First-principles data

Within DFT (r2SCAN), La5Mg2Ru3 (I213) is found to have an electronic density of states at the Fermi level N(EF) of 0.41 per eV per atom.